Calculated properties

Crystal	Symmetry	Case	Functional	Remark	Result
InGaZnO4	P2/m	Hf on In's site next to a vacancy of Zn, Ga and Zn ordered in rows, charge 0, spin 1/2, on the In site with 6 O at a mean 2.19 Å, about C1 symmetry	PBEsol on HSE06 geometries	this charge is never the stable one	total net spin on gallium atoms -0.01 electrons; total net spin on hafnium atoms 0.00 electrons; total net spin on indium atoms 0.00 electrons; total net spin on oxygen atoms 0.97 electrons; total net spin on zinc atoms 0.04 electrons
Mg at the Σ7 symmetric tilt GB with (321) boundary plane and [$\bar{1}$11] rotation axis in fcc Cu	-	one segregated atom for every 0.96 nm² of boundary	r²SCAN	this method missed its lab check	minimum segregation energy over all sites, relative to a substitutional site in bulk Cu (negative if bound) -0.65 eV
conversion of the ring species cyclo[CH$_2$CH$_2$CH$_2$CH$_2$CHCH]* to cyclo[CH$_2$CH$_2$CH$_2$CHCHCH]* with release of H* onto Mo(111)	-	-	rev-vdW-DF2	not checked against measurements	reaction energy at infinite separation of the adsorbed species -0.26 eV
Ca/V co-substituted wurtzite AlN with cation-site fractions of 8.33% Ca and 4.17% V	-	stress-free, one Al$_{42}$Ca$_4$V$_2$N$_{48}$ SQS, most favourable unconstrained ferroelectric reversal path identified in a cell of 48 f.u.	HSE06 on r2SCAN+rVV10 geometries	-	calculated bandgap energy (at the transition state) 2.29 eV
Zn at the (11-23)[1-100] symmetric tilt grain boundary in hcp Ru	-	substituting for Ru, 1.21 solute atoms per nm²	r²SCAN	-	closest Zn-Ru approach 2.66 angstrom; Q$_{Bader}$ of solute Zn 0.34 e; grain boundary expansion relative to the clean boundary, measured along the boundary normal 0.00 angstrom
Si	Fd$\bar{3}$m	90° Shockley partial dislocation with an H interstitial, Burgers vector 1/6⟨112⟩, line along ⟨110⟩, glide plane (111), core structure: glide set, with the double-period reconstruction, one defect per 15.4 Å of line	r²SCAN	-	shortest interatomic distance from H in the bulk crystal (charge state +1) 1.59 angstrom; Löwdin partial charge of H in the bulk for the +1 charge state -0.11 e
Ge-O bond breaking by F⁻(aq) in GeO$_2$ modeled as a GeCl$_2$(OH)-OGeH$_3$ cluster	-	extra explicit waters: 3, etchant: 1 M, mechanism: associative	PBE0-D3(BJ)/SMD//B3LYP-D4	this method missed its lab check; the change with temperature is unreliable	log10 of the per-bond transition state theory rate in s⁻¹ at 80 °C in 1 M etchant 5.5
unsupported 8-cation-layer (110) slab cleaved from ferroelectric o-HfO$_2$ (Pca21)	-	polar c axis, coverage of 1 NH$_3$ per 36 Å² on each face	one-shot HSE06 on r2SCAN+rVV10 orbitals and geometries	this method missed its lab check; sensitive to the arrangement of H; the k-mesh can miss a band edge	ionisation energy I from bulk E$_v$ (mean of top and bottom faces) 7.08 eV
bare, unpassivated (101) surface of the anatase polymorph of TiO$_2$	-	surface Ti atom (bonded to 5 O, and to Cl of the adsorbate; 0.7 Å below the adsorbate-free surface's top heavy atom) beside intact adsorbed MoO2Cl2, surface coverage 0.86 nm⁻²	r2SCAN ΔSCF on r2SCAN+rVV10 geometries	its lab check passed, but had no case like this; partly dissociated, with a bond stretched by over 18%; less sure for a transition metal in a compound	titanium 2p3/2 core-electron binding energy shift (ΔCEBE) from the same level in the substrate 0.15 eV; initial-state term of ΔE$_B$(Ti 2p3/2) relative to the substrate line 0.19 eV; final-state (screening) contribution to the Ti 2p3/2 binding energy shift from the substrate line -0.04 eV
monoclinic ZrO2	P21/c	Si on Zr's site next to interstitial H, charge +1, C1 symmetry, local vibrational mode: the 2nd highest of 6, a bend or wag of H across its bond to O	r²SCAN	-	¹⁶O → ¹⁸O isotope shift of the harmonic frequency for an O atom 0.99 Å from the defect H atom -1.7 cm-1
SiF$_3$ on Si-precovered Ir(211) (16.4 Si/nm²)	-	simulation cell of 1.09 nm² in the surface plane	r2SCAN+rVV10//rev-vdW-DF2	the same calculation in rev-vdW-DF2 missed its lab check on clean surfaces; the surface itself rearranges; the layer rearranges into a lower form than its reference; the layer is metastable	ΔE$_f$ (vs. HF(g), SiH$_4$(g), H$_2$(g)) -5.06 eV; adsorption energy difference from the bare surface (positive if weaker) 0.70 eV
H-terminated Si$_{0.5}$Ge$_{0.5}$(100)-(2×1) (one H per dimer atom)	-	O atom (in C5H11O2; bonded to C, and to Si of the surface) of reacted tBuCOOH (turned into C5H11O2 (with H from the slab, on Si)), surface coverage 0.82 nm⁻²	HSE06 ΔSCF on r2SCAN+rVV10 geometries	one random arrangement of the alloy; other products may be lower	O 1s core-level binding energy (CLBE, from the surface's pre-adsorption vacuum level, aligned to one measured peak) 536.20 eV
gas-phase silylation Rh(CH2CHCHCH2)Cp + SiH4 → Rh(CH2CHCHCH2)(SiH3) + CpH	-	-	PW6B95-D3(BJ)//ωB97X-D3(BJ)	not checked against measurements; the saddle lies below the separated products; part of the path wasn't followed, so the barrier may be higher; a far lower saddle may exist	activation enthalpy at 298 K relative to the separated reactants on the singlet surface 124.2 kJ/mol
CoAl	Pm-3m	free-standing 0.73 nm thick (111) film, 9 atomic layers, both faces Al-terminated	RPBE on rescaled PBEsol geometries	not checked against measurements	energy per atom relative to the bulk crystal at 0 K (excess atoms referenced to Al metal) 0.331 eV/atom; surface energy per nominal area at 0 K (excess atoms referenced to Al metal) 1.67 J m-2
gas-phase dissociation ZrCl2(OMe)⁺ → ZrCl(OMe)⁺ + Cl	-	-	ωB97M-V//ωB97X-D3(BJ)	not checked against measurements	0 K dissociation energy 4.65 eV
aqueous-phase ligand substitution [BiF$_2$(H$_2$O)$_5$]⁺ + F⁻ → [BiF$_3$(H$_2$O)$_2$] + 3 H$_2$O	-	-	PBE0-D3(BJ)/SMD//B3LYP-D4 with no outer waters	the same calculation in ωB97M-V/SMD missed its lab check; the method's mean absolute error on like measurements is 8.8 log units	base-10 logarithm of the binding constant K at 25 °C 20.1
monoclinic Hf$_{0.5}$Zr$_{0.5}$O$_2$ of space group P21/c doped with Y (3.12% of cation sites) and Ga (3.12% of cation sites), compensated by vacancies on 1.56% of O sites	-	σ = 0, single SQS configuration, Hf$_{15}$Zr$_{15}$YGaO$_{63}$	HSE06 on r2SCAN+rVV10 geometries	not checked against measurements	calculated bandgap energy (counting any defect levels) 5.24 eV
wurtzite ZnO	P63mc	Rh on Zn's site, net spin 1 μB at charge +2 and 2 μB at charge +1	HSE	such values missed their lab check	0 K emission peak width (FWHM) for capture of a CBM electron by the +2 charge state 0.49 eV
zinc-blende InP	-	Ta$_{In}$ center, [defect] = 1×10²⁰ cm⁻³, q = +2, ignoring scattering from mobile carriers	HSE06 (partly with r2SCAN force constants) + T-matrix and Boltzmann transport	the same calculation in r2SCAN missed its lab check on dopants that give free carriers; the defect's scattering is probably a little low; from a small supercell, whose images affect the defect strongly	κ$_{lat}$(200 K) 33.8 W/m·K; κ$_{lat}$(400 K) 20.1 W/m·K; κ$_{lat}$(600 K) 14.6 W/m·K
α-quartz SiO$_2$	-	P$_{i}$ center	DD-RSH-CAM	a lower state may be missing; the host's gap may be too wide; this method missed its lab check	acceptor ionization energy (1−/0) 7.60 eV; trap depth E$_c$ − E$_t$ (1−/0) 3.32 eV
bare RuAl (110) substrate	-	surface Ru atom (bonded to H, 6 Al and 4 Ru, and to C of the adsorbate; level with the adsorbate-free surface's top heavy atom) beside reacted SiMe3(NHSiMe3) (split into C5H16NSi2 (on Ru) and CH3 (on Ru)), surface coverage 1.00 nm⁻²	RPBE ΔSCF on r2SCAN+rVV10 geometries	its lab check passed, but had no case like this; other products may be lower	ruthenium 3d5/2 core-electron binding energy shift (ΔCEBE) from the same level in the substrate 0.13 eV
aqueous conversion of [Cu(H2PO4)(H2O)5]⁺ (octahedral, doublet, ligand bound by 1 phosphoryl O, protonated at phosphoryl O ×2) to [Cu(H2PO4)(H2O)4]⁺ (square pyramidal, doublet, ligand bound by 1 phosphoryl O, protonated at phosphoryl O ×2)	-	balanced by liquid water; ligand, in any protonation state: phosphate	LC-ωPBE-D3(BJ)/SMD//B3LYP-D4 with no outer waters	not checked against measurements	standard Gibbs free energy change at 25 °C -6.8 kJ/mol
the aqueous cleavage of the Si-N bond of Si(NH2)-NH at a corner of the cage Si4(NH)6, whose other corners bear H (a cluster model of silicon nitride) by F⁻	-	3 further explicit waters, etchant at 1 mol/L, associative path	PBE0-D3(BJ)/SMD//B3LYP-D4	this method missed its lab check; ωB97M-V's Si-N barriers are far below those from measured etch rates	Gibbs free energy barrier at 25 °C (largest rise from the reactants or any preceding minimum) 55.2 kJ/mol; log10 of the per-bond transition state theory rate in s⁻¹ at 25 °C in 1 M etchant 3.1
zinc-blende BP	-	In$_{B}$ center, uncharged defects, concentration 1×10^20 cm^-3	PBEsol (partly with r2SCAN force constants) + T-matrix and Boltzmann transport	the same calculation in r2SCAN missed its lab check; from a small supercell, whose images affect the defect strongly	κ$_{lat}$(200 K) 196 W/m·K; κ$_{lat}$(400 K) 111 W/m·K; κ$_{lat}$(600 K) 83.6 W/m·K
reaction MoOCl4* + SiCl3* → MoOCl3* + SiCl4* on Si-terminated hexagonal MoSi2(10-11)	-	-	optB88-vdW//rev-vdW-DF2	the same calculation in rev-vdW-DF2 missed its lab check; further bonds break past the saddle	activation energy relative to the separately adsorbed reactants 0.91 eV
amorphous In-Ga-O with In:Ga = 3:1	-	In atom (bonded to 5 O at 2.05 to 2.30 Å), pristine structure from quench run 4	HSE06 on r2SCAN geometries	such values missed their lab check, which had only other elements; a learned potential made the glass	¹¹⁵In nuclear quadrupole coupling constant (C_Q) -157 MHz
amorphous In-Ga-O with In:Ga = 1:1	-	In atom (bonded to 5 O at 2.08 to 2.21 Å), pristine structure from quench run 3	LAK on r2SCAN geometries	such values missed their lab check, which had only other elements; a learned potential made the glass	¹¹⁵In nuclear quadrupole coupling constant (C_Q) -147 MHz
gaseous gallium tribromide (GaBr3)	-	Ga atom (bonded to 3 Br), isolated molecule	RPBE ΔSCF on r2SCAN+rVV10 geometries	its lab check passed, but lacked some of these elements	ΔBE(Ga 2p3/2) relative to Ga bonded to 3 C in GaMe3(g) 2.42 eV
an isolated pair of neutral Zn and As atoms	-	lowest electronic state found, head-on collision, by centre-of-mass energy	scalar-relativistic CCSD(T)	not checked against measurements	turning-point distance for a collision energy of 1 eV 1.967 angstrom; turning-point distance for a collision energy of 3 eV 1.763 angstrom; turning-point distance for a collision energy of 10 eV 1.513 angstrom; turning-point distance for a collision energy of 30 eV 1.266 angstrom; turning-point distance for a collision energy of 100 eV 1.004 angstrom; turning-point distance for a collision energy of 300 eV 0.798 angstrom
gaseous GeFCl3	-	name: trichlorofluorogermane	binary-encounter-Bethe (BEB) theory on Hartree-Fock orbitals with an ωB97M-V threshold	not checked against measurements	electron-impact ionization rate constant (Maxwellian EEDF, T$_e$ = 2 eV) 9.6e-17 m³/s; electron-impact ionization rate constant (Maxwellian EEDF, T$_e$ = 3 eV) 1.2e-15 m³/s; electron-impact ionization rate constant (Maxwellian EEDF, T$_e$ = 5 eV) 1.1e-14 m³/s; electron-impact ionization rate constant (Maxwellian EEDF, T$_e$ = 10 eV) 6.9e-14 m³/s
single Si adatom supported on a MoS$_2$ monolayer sheet	-	-	GGA-PBEsol	not checked against measurements; functionals disagree on its spin	E$_{ad}$, free-atom reference (negative for exothermic adsorption) -1.775 eV
sapphire (Al$_2$O$_3$)	-	As$_{O}$ center	DD-RSH-CAM	this method missed its lab check on levels	300 K emission peak width (FWHM) for capture of a VBM hole by the -1 charge state 0.77 eV